Calculated properties

We ran r²SCAN+rVV10 on the (100) LaIrSi$_{3}$ surface (I4mm) (4.3 Å thick) and found that its work function is 4.2 eV.